[DFT-PBE] potassium lithium tantalum oxide (KLiTa2O6) (Pmm2, #25): bulk modulus B = 150 GPa